amorphous HfO₂ with 6.7 OH/nm², reaction O-H* + O-Hf(C5H5)(NMe2)2* → (O)2Hf(C5H5)(NMe2)* + HNMe2 (later ligand exchange; following O-H* + HfCp(NMe2)3 → O-Hf(C5H5)(NMe2)2* + HNMe2; the grafted Hf is bonded to one O and one OH of the surface), periodic surface cell, 1.19 nm² | r2SCAN+rVV10 (remark: not checked against measurements; includes a rearrangement after desorption; one patch of a glass that a learned potential made) | E_des (product): -0.27 eV
Ru(0001) with 4.0 F/nm² on the terrace, etch step *RuOF2 + *F → RuOF3(g) (the Ru is an adatom, and takes F from the terrace), 1.01 nm^2 surface supercell | RPBE//r2SCAN+rVV10 (remark: not checked against measurements; other bonds change too) | activation energy: 0.43 eV | activation energy of the reverse reaction, measured from the adsorbed products: 0.34 eV
gas-phase reaction CuCl(CNMe) → CuCl + CNMe, CNMe: methyl isocyanide | a collision-limit estimate on ωB97M(2)//PBE0-D3(BJ) (remark: not checked against measurements) | upper-limit estimate of log10(k∞ / s⁻¹) at T = 200 °C: -9.0 | upper-limit estimate of log10(k∞ / s⁻¹) at T = 300 °C: -4.3 | upper-limit estimate of log10(k∞ / s⁻¹) at T = 400 °C: -1.1
O-site F dopant in amorphous InGaZnO (In/Ga/Zn = 2/1/3), first coordination shell of the O site before defect formation: Ga 1.86 Å, Zn 1.99 Å, Zn 2.07 Å, In 2.24 Å | HISS (remark: a learned potential made the glass; not checked against measurements; one site in one model) | (+1/-1) thermodynamic transition level below the conduction band edge: -0.29 eV
diamond-cubic Ge, substitutional N, at the measured lattice, charge +1, atom: Ge with 1 N at 2.12 Å and 3 Ge at 2.51 Å, 2.1 Å from the defect | r2SCAN ΔSCF (remark: such values missed their lab check; one k-point can split like atoms by about 0.3 eV) | initial-state component of the germanium 2p XPS chemical shift, referenced to the defect-free host: 0.77 eV
amorphous Ga-Zn oxide (Ga:Zn = 2:1), O vacancy (charge +1; the missing O was bonded to 3 Ga; nearest metals Ga at 1.9 Å, Ga at 2.1 Å, Ga at 2.4 Å, Ga at 2.8 Å and Zn at 3.1 Å) | HSE06 on r2SCAN geometries (remark: not checked against measurements; a learned potential made the glass; this form is never the stable one in HSE06) | rms width of the whole ESR spectrum from In, Ga and H hyperfine coupling: 74.8 mT | standard deviation of the full EPR spectrum due to In, Ga and H hyperfine splittings excluding the largest-contributing nucleus: 5.8 mT | PR_spin (fraction of cell, ≈170 atoms): 0.035
GaN with 16.7% cation-site B doping in the layered-hexagonal (h-BN-type) phase, layers held planar, lattice-matched in plane to wurtzite (0001), biaxially strained by -1%, one SQS supercell (Ga₄₀B₈N₄₈) | r2SCAN+rVV10 (remark: not checked against measurements) | relative energy with respect to the wurtzite film: 438.2 meV per formula unit
bcc Mo Σ13 (431)[1̄11] symmetric tilt grain boundary containing C, area per solute atom of 1.01 nm² | r²SCAN (remark: only its sign was checked against measurements) | Rice-Wang change in cleavage work per impurity atom (negative when embrittling), impurity at its minimum-energy site on either cleaved surface: 0.17 eV | segregation-induced change in ideal work of fracture per unit area, solute at its most stable site on either fracture surface: 0.03 J/m^2
amorphous In-Zn oxide (In:Zn = 5:1), O atom (bonded to 2 In and 2 Zn; 3.80 Å from the defect) at an O vacancy (charge +2; the missing O was bonded to 3 In and 1 Zn; nearest metals Zn at 2.5 Å, In at 2.6 Å, In at 2.7 Å, In at 2.7 Å and In at 3.0 Å) | HSE06 on r2SCAN geometries (remark: such values missed their lab check; a learned potential made the glass) | electric quadrupole coupling constant C_Q of the O-17 nucleus: -3.39 MHz
GaAs (F-43m) with Ge replacing 3.7% of the As atoms (8.1×10²⁰ cm⁻³), periodically doped with neutral impurities, r2SCAN cell parameters from before doping, excluding SOC | r²SCAN (remark: not checked against measurements) | hole–dopant coupling strength (RMS matrix element × cell volume, Δk = 0.64 Å⁻¹, 0.34 eV from the VBM): 57 eV Å³
amorphous SiO2 with 4.1 OH per nm², reaction benzotriazole → C6H4N3* + H* (by N-H scission, opening one of the surface's Si-O bonds), 1.45 nm² cell, gas at 10 Pa | transition-state theory on ωB97M-V//r2SCAN+rVV10 (remark: r2SCAN+rVV10 missed its lab check on sticking probabilities; one patch of a glass that a learned potential made; the product can fall back, so it assumes a further step that takes 1 s; the slab has a lower form; with estimated vibrations) | log₁₀ of the net reaction rate per surface site (s⁻¹) at 150 °C, side reactions ignored: -12.2 | log₁₀ of the net reaction rate per surface site (s⁻¹) at 250 °C, side reactions ignored: -11.5 | log₁₀ of the net reaction rate per surface site (s⁻¹) at 350 °C, side reactions ignored: -12.1 | log₁₀ of the net reaction rate per surface site (s⁻¹) at 450 °C, side reactions ignored: -12.5
Si-I, substitutional Al next to substitutional B, charge -1, spin 1/2, about C3v symmetry, nucleus: Si with 1 B at 2.04 Å and 3 Si at 2.39 to 2.40 Å, 2.04 Å from the atom with the most spin, mean of 3 alike | HSE (remark: probably depends on the cell's size; rough, as it's sensitive to the k-mesh; the isotropic part lacks core polarization) | smallest-magnitude principal value of the ²⁹Si hyperfine tensor: 8.76 MHz | intermediate-magnitude principal value of the ²⁹Si hyperfine tensor: 13.3 MHz | ²⁹Si principal hyperfine coupling constant of largest magnitude: 14.3 MHz
a single Ru adatom on bare MgO(100) | transition-state theory on r2SCAN+rVV10 (remark: this method missed its lab check on barriers; assumes that the spin changes freely along the path) | hop frequency per pathway in the easiest direction at 25 °C: 1.4e+07 s⁻¹ | hop frequency per pathway in the easiest direction at 100 °C: 1.5e+08 s⁻¹ | hop frequency per pathway in the easiest direction at 250 °C: 2.4e+09 s⁻¹ | hop frequency per pathway in the easiest direction at 400 °C: 1.1e+10 s⁻¹
gas-phase dissociative ionization e⁻ + BCl2(NEt2) → BCl(NEt2) + Cl⁺ + 2 e⁻ | B2GP-PLYP-D3(BJ)//ωB97X-D3(BJ) (remark: not checked against measurements) | thermochemical reaction threshold ΔE(0 K): 18.00 eV
transition structure of the gas-phase WCl₅ + Si(OOH)(OSiH₃)₃ → W(OOSi(OSiH₃)₃)Cl₄ + HCl reaction, doublet path; second reactant: a molecular model of a hydroperoxide; surface modeled: silica | ωB97X-D3(BJ) | imaginary frequency ν‡ (absolute value): 760 cm^-1 | Hirshfeld charge of the first reactant fragment: 0.03 e | net spin population on the first reactant fragment: 0.99
the aqueous cleavage of the B-N bond of B(NH2)(OH)-NHB(NH2)2 (a cluster model of boron nitride) by acid hydrolysis with H3O⁺, 3 further explicit waters, etchant at 1 mol/L, associative path | LC-ωPBE-D3(BJ)/SMD//B3LYP-D4 (remark: this method missed its lab check; probably overstates the barrier, as another protonated group would leave first) | maximum Gibbs energy rise from the reactants or any minimum to a later transition state at 25 °C: 47.7 kJ/mol | log10 of the Eyring rate constant per bond (s⁻¹) at 25 °C and 1 M etchant: 4.4
cubic AlSb, Cu on the Al site, N_defect = 1e20 cm^-3, charge state -2, free-carrier scattering omitted | HSE06 (partly with r2SCAN force constants) + T-matrix and Boltzmann transport (remark: the same calculation in r2SCAN missed its lab check on dopants that give free carriers; the defect's scattering is probably a little low) | lattice thermal conductivity reduction at 300 K: 48 % | increase in inverse thermal conductivity at 300 K: 13 m K/kW
gas-phase reaction TiCp(NMe2)3 → TiCpH(NMe2)2 + MeN=CH2 | r2SCAN-D4//PBE0-D3(BJ) (remark: not checked against measurements) | one-step enthalpy of the transition state relative to the reactants at 298 K: 205.4 kJ/mol
HfZrO₄ in Pc, no. 7, Mg on the Hf site, polar orthorhombic phase, Hf and Zr in alternate (001) planes, charge -1, spin 1/2, about C1 symmetry, nucleus: Zr with 7 O at 2.01 to 2.28 Å, 2.28 Å from the atom with the most spin | PBEsol on HSE06 geometries (remark: the isotropic part is numerically unsure by about 3 MHz; the isotropic part lacks core polarization) | isotropic component of the ⁹¹Zr hyperfine tensor: 6.90 MHz
isolated neutral Na–Ba atom pair, for the lowest-energy unrestricted determinant found | scalar-relativistic ωB97M-V (remark: unlike r2SCAN's) | twice the total spin projection (2S_z) at 0.5 Å: 3 | twice the total spin projection (2S_z) at 0.9 Å: 1
gaseous BMeI2, name: diiodo(methyl)borane | ωB97X-D3(BJ) | d(B–C): 1.554 Å | center–ligand internuclear distance R(B–I): 2.113 Å | ∠C–B–I: 121 deg | angle subtended at B by two I atoms: 118 deg
Sc–O hydrolysis (cluster: Sc(OH)₂(H₂O)-OSc(OH)₂(H₂O), model for: Sc₂O₃, reagent and solvent: water), 3 extra explicit H2O, pure water, hydrolysis reaction | PBE0-D3(BJ)/SMD//B3LYP-D4 (remark: this method missed its lab check; the change with temperature is unreliable; the metal has fewer neighbors than in many solids, so may react far more easily than its film; the metal may hold too few waters; ωB97M-V's barriers on metals are below measured ones; forms with a further bridge, which can be much lower, were left out) | log10 k (Eyring, per bond, k in s⁻¹, 80 °C, pure water): 7.6 | log10 k (Eyring, per bond, k in s⁻¹, 160 °C, pure water): 8.4
a shorted capacitor of wurtzite Al0.67Sc0.33N (0001) between Ti-ended TiN(111) electrodes, 6 cation planes thick, ordered alloy with zigzag chains of the rarer cation, rock-salt TiN strained to fit the film, abrupt single-domain model | PBEsol with a finer k-mesh on r2SCAN+rVV10 geometries (remark: the same calculation in HSE06 missed its lab check; the electrode is strained by up to 5.6%; the film is so thin that its interfaces distort its middle; a band edge may be pinned at the Fermi level) | φBn at the interface where P points from the electrode into the film: 0.22 eV | electron SBH at the interface on the head side of the polarization vector: 1.51 eV | p-type SBH (polarization away from the interface): 2.55 eV | hole Schottky barrier height with polarization pointing toward the interface: 1.26 eV
adsorbed SiHN(CH₃)₂ on W(110) | rev-vdW-DF2 (remark: this method missed its lab check) | E_f (vs. CH₄(g), NH₃(g), SiH₄(g), H₂(g)): -0.78 eV
amorphous In2O3, In atom (neighbours O at 2.09, 2.11, 2.18, 2.26 and 2.47 Å; H at 1.83 Å; nearest metal In at 3.09 Å; 1.83 Å from the defect) at an O vacancy holding two H (charge 0; as two H on metals; the missing O was bonded to 4 In; nearest metals In at 1.8 Å, In at 2.4 Å, In at 2.5 Å, In at 3.1 Å and In at 3.7 Å) | HSE06 ΔSCF on r2SCAN geometries (remark: not checked against measurements; a learned potential made the glass) | In 3d chemical shift in binding energy, referenced to the average of all In sites in the defect-free film: -0.07 eV
β-Ga₂O₃ in C2/m, no. 12, As on the O site, charge 0, spin 1/2, on the O site with 3 Ga at a mean 1.91 Å, about Cs symmetry, nucleus: As with 3 Ga at 2.26 to 2.34 Å, part of the defect and with the most spin | HSE (remark: this charge is never the stable one) | quadrupole coupling constant e²qQ/h of ⁷⁵As: 259 MHz | asymmetry parameter of the electric-field-gradient (EFG) tensor: 0.08 | Voronoi atomic spin population ρ: 0.604 electrons | Ns↑ − Ns↓ in the atom's PAW sphere: 0.018 electrons | p contribution to the site's PAW-sphere spin magnetisation: 0.339 electrons
In-Zn-O in the amorphous phase (In:Zn at. ratio 1:1), O atom (bonded to 2 In and 2 Zn at 1.97 to 2.24 Å), pristine, quenched model 3 | r²SCAN (remark: such values missed their lab check; a learned potential made the glass) | electric quadrupole coupling constant C_Q of the O-17 nucleus: 2.16 MHz | EFG tensor asymmetry: 0.71
reaction HfCl₂(OH)(g) + e⁻ → HfCl₂⁺(g) + OH⁻(g) + e⁻ | r2SCAN-D4//ωB97X-D3(BJ) (remark: not checked against measurements) | thermochemical reaction threshold ΔE(0 K): 11.55 eV
splitting of CH₂CNC* into co-products CH₂C* and CN* on the (111) face of iridium | rev-vdW-DF2 (remark: not checked against measurements) | reaction energy relative to isolated adsorbed species, without coadsorbate interactions: -0.40 eV
gaseous BOF2⁻, singlet, anion of: difluorooxoboron | ωB97X-D3(BJ) | d(B–O): 1.274 Å | center–ligand internuclear distance R(B–F): 1.406 Å | angle subtended at B by two F atoms: 106 deg | ∠F–B–O: 127 deg
4H-SiC, B on the C site next to B on the C site, ground-state configuration in each charge state | DD-r2SCAN (remark: not checked against measurements) | V_rel (q = 0): 8.8 Å^3 | formation energy sensitivity to equibiaxial tensile strain in the (001) plane for the defect with charge 0, ∂E_form/∂ε: -124 meV/% | lowest slope of formation energy vs. tensile strain among defect orientations, uniaxial stress along [100], charge 0: -136 meV/% | strain derivative of the defect formation energy for uniaxial stress along [100] (tensile strain positive), charge state 0, maximum over defect orientations: 124 meV/%
fivefold-coordinated site on ScF₃(100), reaction Sc* + 3 F* + 3 HBr(g) → Sc vacancy + ScBr3(g) + 3 HF(g) at a top Sc atom (originally bonded to 5 F), 1.62 nm^2 surface supercell | rev-vdW-DF2//r2SCAN+rVV10 (remark: r2SCAN+rVV10 missed its lab check on which materials etch; the vacancy's form may be peculiar to r2SCAN+rVV10) | total reaction energy per atom removed: 5.51 eV